DFT results

r2SCAN run on tausonite (SrTiO3), no spin finished: computed least direct gap = 2.63 eV; vs experiment: SrTiO3 (cubic perovskite, Pm-3m): smallest direct gap 3.75 eV
r2SCAN run on W3TeO12 in P1 finished: shear modulus = 77 GPa, Young's modulus = 165 GPa
HSE06 run on Y3AgN in Imma finished: computed band gap = 0.0 eV
r2SCAN run on Mn4Co5Ga in R-3m, no. 166 (remark: the magnetic order is undecided) finished: net magnetic moment = 0.0 μB/atom